## Mn5Fe2 (C2/c), (001) surface, 9.4 Å film
DFT (PBEsol) results
remark: doubtful
magnetization M: 0.18 μ_B/atom

## Co2Pt2Ni3 (#12)
v2-sregTM results
magnetization M: 0.89 μ_B/atom

## Zr4N, (110) film, about 11 Å thick, with Ti for the outermost Zr
DFT (r2SCAN) results
magnetization M: 0.36 μ_B/atom

## V2SnO6 (P-31m), (11-20) surface, 7.3 Å film
hybrid DFT (HSE06) results
remark: doubtful: a missing or small moment may come from starting with too little spin, or none
magnetization M: 0.00 μ_B/atom

## tolbachite (CuCl2) (C2/m), sheet, 5 layers
rev-vdW-DF2 results
magnetization M: 0.31 μ_B/atom

## InCrBF6 (#1)
hybrid DFT (HSE06) results
magnetization M: 0.44 μ_B/atom

## RuNi2Cu (R3m), (11-20) surface, 7.7 Å film
BLYP results
remark: doubtful
magnetization M: 0.41 μ_B/atom

## Ru2Co3, film with its surfaces parallel to the (001) planes, thickness ≈ 13 Å, indexed as {110} in the underlying cubic cell
PBEsol+SOC results
magnetization M: 0.76 μ_B/atom

## La2CrAl3 (#194), (10-10)-oriented surface, 9.9 Å slab
hybrid DFT (HSE06) results
magnetization M: 0.54 μ_B/atom

## Ru2Co3Ni (P3m1), (11-20) surface, 3.9 Å film
HSEsol results
remark: doubtful: the cells may be in different spin or electronic states, so their differences needn't come from the stated change
magnetization M: 1.37 μ_B/atom

## Hf2VS3Se3 (#8)
HSE06+D3(BJ) results
magnetization M: 0.11 μ_B/atom

## CaLaCo4As4 (P4/mmm), (101) surface, 3.7 Å film
hybrid DFT (HSE06) results
magnetization M: 0.68 μ_B/atom

## MgVI4 (#10)
DFT-LDA results
magnetization M: 0.50 μ_B/atom

## YFe2BSi (#107), (100)-oriented surface, 5.6 Å slab
hybrid DFT (HSE06) results
magnetization M: 0.89 μ_B/atom

## CrSCl (P3m1), sheet, 3 layers
rVV10 results
magnetization M: 1.00 μ_B/atom

## CoNi2Al2 (R-3m)
DFT (r2SCAN) results
magnetization M: 0.22 μ_B/atom